{"compound": "amorphous In-Ga mixed oxide with a molar In-to-Ga ratio of 2:1", "system": "13 non-hydroxyl O atoms (those within 4 Å of the defect) at interstitial H (charge +1; as a hydroxyl; nearest metals In at 2.3 Å, In at 2.5 Å, In at 2.8 Å, In at 2.8 Å and In at 2.8 Å)", "method": "DFT (r2SCAN)", "remark": "not checked against measurements; a learned potential made the glass; without the cell's charged background, about 0.2 eV higher per unit of positive charge", "mean initial-state O 1s binding-energy shift (relative to the same atoms without the defect) [eV]": -0.03}
{"compound": "amorphous In-Ga oxide (In:Ga = 1:5)", "system": "11 O atoms (those within 4 Å of the defect) at an O vacancy holding one H (charge +1; as H on metal; the missing O was bonded to 3 Ga; nearest metals Ga at 1.5 Å, Ga at 1.9 Å, Ga at 3.4 Å, Ga at 3.6 Å and Ga at 3.6 Å)", "method": "DFT (r2SCAN)", "remark": "not checked against measurements; a learned potential made the glass; includes a lasting rearrangement of the glass; without the cell's charged background, about 0.2 eV higher per unit of positive charge", "mean initial-state O 1s binding-energy shift (relative to the same atoms without the defect) [eV]": -0.02}
{"compound": "In-Ga-Zn oxide (amorphous, 2:1:1 metal atomic ratio)", "system": "15 O atoms (those within 4 Å of the defect) at an O vacancy holding one H (charge -1; as H on metal; the missing O was bonded to 2 In and 1 Ga; nearest metals In at 2.0 Å, In at 2.1 Å, Ga at 2.1 Å, Zn at 2.7 Å and Zn at 3.2 Å)", "method": "DFT (r2SCAN)", "remark": "not checked against measurements; a learned potential made the glass; it may ionize in a larger cell; metals trap two of the electrons, and in HSE06 such forms are almost never as stable as charge +1; without the cell's charged background, about 0.2 eV higher per unit of positive charge", "mean initial-state O 1s binding-energy shift (relative to the same atoms without the defect) [eV]": -0.06}
{"compound": "amorphous In-Zn mixed oxide with a molar In-to-Zn ratio of 2:1", "system": "11 non-hydroxyl O atoms (those within 4 Å of the defect) at interstitial H (charge -1; as a hydroxyl; nearest metals Zn at 2.5 Å, Zn at 2.6 Å, Zn at 2.6 Å, In at 2.7 Å and In at 2.8 Å)", "method": "DFT (r2SCAN)", "remark": "not checked against measurements; a learned potential made the glass; it may ionize in a larger cell; metals trap two of the electrons, and in HSE06 such forms are almost never as stable as charge +1; without the cell's charged background, about 0.2 eV higher per unit of positive charge", "mean initial-state O 1s binding-energy shift (relative to the same atoms without the defect) [eV]": -0.10}
{"compound": "In-Ga-Zn oxide (amorphous, 1:2:1 metal atomic ratio)", "system": "13 O atoms (those within 4 Å of the defect) at an O vacancy (charge +2; the missing O was bonded to 2 In, 1 Ga and 1 Zn; nearest metals In at 2.3 Å, In at 2.5 Å, Ga at 2.5 Å, Zn at 2.5 Å and In at 3.3 Å)", "method": "DFT (r2SCAN)", "remark": "not checked against measurements; a learned potential made the glass; without the cell's charged background, about 0.2 eV higher per unit of positive charge", "mean initial-state O 1s binding-energy shift (relative to the same atoms without the defect) [eV]": 0.37}
{"compound": "amorphous Ga2O3", "system": "12 O atoms (those within 4 Å of the defect) at an O vacancy (charge +2; the missing O was bonded to 3 Ga; nearest metals Ga at 1.6 Å, Ga at 2.0 Å, Ga at 2.1 Å, Ga at 3.6 Å and Ga at 3.6 Å)", "method": "DFT (r2SCAN)", "remark": "not checked against measurements; a learned potential made the glass; includes a lasting rearrangement of the glass; without the cell's charged background, about 0.2 eV higher per unit of positive charge", "mean initial-state O 1s binding-energy shift (relative to the same atoms without the defect) [eV]": 0.14}
{"compound": "amorphous Ga-Zn oxide (Ga:Zn = 1:2)", "system": "13 O atoms (those within 4 Å of the defect) at an O vacancy (charge 0; the missing O was bonded to 1 Ga and 3 Zn; nearest metals Zn at 1.5 Å, Ga at 1.7 Å, Zn at 2.2 Å, Zn at 2.2 Å and Zn at 3.3 Å)", "method": "DFT (r2SCAN)", "remark": "not checked against measurements; a learned potential made the glass", "mean initial-state O 1s binding-energy shift (relative to the same atoms without the defect) [eV]": 0.01}
{"compound": "In-Ga-Zn oxide (amorphous, 4:2:3 metal atomic ratio)", "system": "9 O atoms (those within 4 Å of the defect) at an O vacancy (charge +2; the missing O was bonded to 4 In; nearest metals In at 2.3 Å, In at 2.5 Å, In at 2.6 Å, Zn at 3.2 Å and In at 3.4 Å)", "method": "DFT (r2SCAN)", "remark": "not checked against measurements; a learned potential made the glass; without the cell's charged background, about 0.2 eV higher per unit of positive charge", "mean initial-state O 1s binding-energy shift (relative to the same atoms without the defect) [eV]": 0.14}
{"compound": "amorphous Ga-Zn mixed oxide with a molar Ga-to-Zn ratio of 2:1", "system": "12 non-hydroxyl O atoms (those within 4 Å of the defect) at interstitial H (charge +1; as a hydroxyl; nearest metals Ga at 2.5 Å, Ga at 2.6 Å, Ga at 2.7 Å, Zn at 2.9 Å and Ga at 2.9 Å)", "method": "DFT (r2SCAN)", "remark": "not checked against measurements; a learned potential made the glass; includes a lasting rearrangement of the glass; without the cell's charged background, about 0.2 eV higher per unit of positive charge", "mean initial-state O 1s binding-energy shift (relative to the same atoms without the defect) [eV]": 0.13}
{"compound": "a-InGaZnO4 obtained at a quenching rate of 3 K ps⁻¹", "system": "12 O atoms (those within 4 Å of the defect) at an O vacancy (charge 0; the missing O was bonded to 2 In and 2 Zn; nearest metals In at 1.9 Å, In at 1.9 Å, Zn at 2.2 Å, Zn at 2.3 Å and Ga at 3.4 Å)", "method": "DFT (r2SCAN)", "remark": "not checked against measurements; a learned potential made the glass", "mean initial-state O 1s binding-energy shift (relative to the same atoms without the defect) [eV]": 0.11}
{"compound": "In-Ga-Zn oxide (amorphous, 2:3:1 metal atomic ratio)", "system": "11 O atoms (those within 4 Å of the defect) at an O vacancy (charge +2; the missing O was bonded to 3 In; nearest metals In at 2.2 Å, In at 2.4 Å, In at 2.7 Å, Ga at 2.8 Å and Zn at 3.3 Å)", "method": "DFT (r2SCAN)", "remark": "not checked against measurements; a learned potential made the glass; without the cell's charged background, about 0.2 eV higher per unit of positive charge", "mean initial-state O 1s binding-energy shift (relative to the same atoms without the defect) [eV]": 0.13}
{"compound": "amorphous In-Zn mixed oxide with a molar In-to-Zn ratio of 1:1", "system": "90 O atoms, sample 7, generated by quenching, no defect introduced", "method": "DFT (r2SCAN)", "remark": "not checked against measurements; a learned potential made the glass", "mean initial-state O 1s binding-energy shift (of the 11 bonded to 1 In and 3 Zn, relative to the mean of all) [eV]": 0.13}
{"compound": "amorphous In-Ga mixed oxide with a molar In-to-Ga ratio of 1:1", "system": "13 O atoms (those within 4 Å of the defect) at an O vacancy holding one H (charge -1; as H on metal; the missing O was bonded to 2 In and 2 Ga; nearest metals Ga at 2.3 Å, In at 2.3 Å, Ga at 2.5 Å, In at 2.7 Å and Ga at 2.8 Å)", "method": "DFT (r2SCAN)", "remark": "not checked against measurements; a learned potential made the glass; it may ionize in a larger cell; metals trap two of the electrons, and in HSE06 such forms are almost never as stable as charge +1; without the cell's charged background, about 0.2 eV higher per unit of positive charge", "mean initial-state O 1s binding-energy shift (relative to the same atoms without the defect) [eV]": -0.14}
{"compound": "In-Ga-Zn oxide (amorphous, 1:1:4 metal atomic ratio)", "system": "16 O atoms (those within 4 Å of the defect) at an O vacancy with one H 2.1 Å away (charge -1; as H on metal; the missing O was bonded to 1 Ga and 2 Zn; the metals nearest to the vacant site are Ga at 1.5 Å, Zn at 1.6 Å, Zn at 1.9 Å, Ga at 3.3 Å and Zn at 3.4 Å)", "method": "DFT (r2SCAN)", "remark": "not checked against measurements; a learned potential made the glass; it may ionize in a larger cell; metals trap two of the electrons, and in HSE06 such forms are almost never as stable as charge +1; without the cell's charged background, about 0.2 eV higher per unit of positive charge", "mean initial-state O 1s binding-energy shift (relative to the same atoms without the defect) [eV]": -0.14}
{"compound": "amorphous In-Zn mixed oxide with a molar In-to-Zn ratio of 1:2", "system": "12 non-hydroxyl O atoms (those within 4 Å of the defect) at interstitial H (charge -1; as a hydroxyl; nearest metals Zn at 2.7 Å, In at 2.7 Å, Zn at 2.8 Å, Zn at 3.1 Å and Zn at 3.1 Å)", "method": "DFT (r2SCAN)", "remark": "not checked against measurements; a learned potential made the glass; it may ionize in a larger cell; metals trap two of the electrons, and in HSE06 such forms are almost never as stable as charge +1; includes a lasting rearrangement of the glass; without the cell's charged background, about 0.2 eV higher per unit of positive charge", "mean initial-state O 1s binding-energy shift (relative to the same atoms without the defect) [eV]": -0.12}
{"compound": "amorphous In-Zn mixed oxide with a molar In-to-Zn ratio of 1:5", "system": "11 O atoms (those within 4 Å of the defect) at an O vacancy (charge 0; the missing O was bonded to 4 Zn; nearest metals Zn at 1.6 Å, Zn at 1.8 Å, Zn at 1.8 Å, Zn at 2.2 Å and Zn at 2.7 Å)", "method": "DFT (r2SCAN)", "remark": "not checked against measurements; a learned potential made the glass; it may ionize in a larger cell", "mean initial-state O 1s binding-energy shift (relative to the same atoms without the defect) [eV]": 0.05}
{"compound": "amorphous Ga-Zn oxide (Ga:Zn = 5:1)", "system": "13 O atoms (those within 4 Å of the defect) at interstitial H (charge -1; as H on metal; nearest metals Ga at 1.7 Å, Ga at 1.8 Å, Ga at 2.8 Å, Ga at 3.0 Å and Ga at 3.6 Å)", "method": "DFT (r2SCAN)", "remark": "not checked against measurements; a learned potential made the glass; usually not the lowest form at this charge; includes a lasting rearrangement of the glass; without the cell's charged background, about 0.2 eV higher per unit of positive charge", "mean initial-state O 1s binding-energy shift (relative to the same atoms without the defect) [eV]": -0.16}
{"compound": "amorphous In-Ga mixed oxide with a molar In-to-Ga ratio of 3:1", "system": "13 O atoms (those within 4 Å of the defect) at an O vacancy (charge 0; the missing O was bonded to 4 In; nearest metals In at 1.5 Å, In at 2.2 Å, In at 2.2 Å, In at 2.5 Å and In at 3.7 Å)", "method": "DFT (r2SCAN)", "remark": "not checked against measurements; a learned potential made the glass", "mean initial-state O 1s binding-energy shift (relative to the same atoms without the defect) [eV]": 0.14}
{"compound": "amorphous In-Zn oxide (In:Zn = 1:3)", "system": "16 O atoms (those within 4 Å of the defect) at an O vacancy holding two H (charge 0; as two H on metals; the missing O was bonded to 3 In and 1 Zn; nearest metals In at 1.7 Å, Zn at 2.3 Å, In at 2.4 Å, In at 2.7 Å and In at 3.6 Å)", "method": "DFT (r2SCAN)", "remark": "not checked against measurements; a learned potential made the glass", "mean initial-state O 1s binding-energy shift (relative to the same atoms without the defect) [eV]": -0.07}
{"compound": "In-Ga-Zn oxide (amorphous, 5:1:3 metal atomic ratio)", "system": "11 non-hydroxyl O atoms (those within 4 Å of the defect) at interstitial H (charge -1; as a hydroxyl; nearest metals Zn at 2.4 Å, Zn at 2.5 Å, In at 2.7 Å, In at 3.0 Å and Zn at 3.1 Å)", "method": "DFT (r2SCAN)", "remark": "not checked against measurements; a learned potential made the glass; it may ionize in a larger cell; metals trap two of the electrons, and in HSE06 such forms are almost never as stable as charge +1; without the cell's charged background, about 0.2 eV higher per unit of positive charge", "mean initial-state O 1s binding-energy shift (relative to the same atoms without the defect) [eV]": -0.06}
{"compound": "amorphous Ga-Zn oxide (Ga:Zn = 1:1)", "system": "10 O atoms (those within 4 Å of the defect) at an O vacancy (charge 0; the missing O was bonded to 1 Ga and 2 Zn; nearest metals Ga at 1.5 Å, Zn at 1.6 Å, Zn at 1.8 Å, Zn at 2.9 Å and Zn at 3.8 Å)", "method": "DFT (r2SCAN)", "remark": "not checked against measurements; a learned potential made the glass", "mean initial-state O 1s binding-energy shift (relative to the same atoms without the defect) [eV]": 0.03}
{"compound": "In-Ga-Zn oxide (amorphous, 10:1:1 metal atomic ratio)", "system": "19 O atoms (those within 4 Å of the defect) at an O vacancy with one H 3.6 Å away (charge -1; as H on metal; the missing O was bonded to 3 In and 1 Zn; the metals nearest to the vacant site are In at 1.7 Å, In at 2.0 Å, In at 2.3 Å, In at 3.5 Å and In at 3.9 Å)", "method": "DFT (r2SCAN)", "remark": "not checked against measurements; a learned potential made the glass; it may ionize in a larger cell; metals trap two of the electrons, and in HSE06 such forms are almost never as stable as charge +1; without the cell's charged background, about 0.2 eV higher per unit of positive charge", "mean initial-state O 1s binding-energy shift (relative to the same atoms without the defect) [eV]": -0.01}
{"compound": "amorphous In-Zn mixed oxide with a molar In-to-Zn ratio of 5:1", "system": "13 O atoms (those within 4 Å of the defect) at an O vacancy holding one H (charge -1; as H on metal; the missing O was bonded to 4 In; nearest metals In at 1.7 Å, In at 2.4 Å, In at 2.4 Å, In at 2.8 Å and Zn at 3.4 Å)", "method": "DFT (r2SCAN)", "remark": "not checked against measurements; a learned potential made the glass; metals trap two of the electrons, and in HSE06 such forms are almost never as stable as charge +1; without the cell's charged background, about 0.2 eV higher per unit of positive charge", "mean initial-state O 1s binding-energy shift (relative to the same atoms without the defect) [eV]": -0.03}
{"compound": "In-Ga-Zn oxide (amorphous, 1:3:2 metal atomic ratio)", "system": "12 O atoms (those within 4 Å of the defect) at an O vacancy (charge +2; the missing O was bonded to 2 In and 1 Ga; nearest metals In at 2.2 Å, Ga at 2.8 Å, In at 3.0 Å, Zn at 3.2 Å and Ga at 3.3 Å)", "method": "DFT (r2SCAN)", "remark": "not checked against measurements; a learned potential made the glass; without the cell's charged background, about 0.2 eV higher per unit of positive charge", "mean initial-state O 1s binding-energy shift (relative to the same atoms without the defect) [eV]": 0.16}
{"compound": "amorphous Ga-Zn mixed oxide with a molar Ga-to-Zn ratio of 1:5", "system": "15 O atoms (those within 4 Å of the defect) at an O vacancy holding one H (charge +1; as H on metal; the missing O was bonded to 1 Ga and 3 Zn; nearest metals Zn at 1.9 Å, Ga at 2.0 Å, Zn at 2.0 Å, Zn at 2.4 Å and Zn at 3.1 Å)", "method": "DFT (r2SCAN)", "remark": "not checked against measurements; a learned potential made the glass; without the cell's charged background, about 0.2 eV higher per unit of positive charge", "mean initial-state O 1s binding-energy shift (relative to the same atoms without the defect) [eV]": -0.20}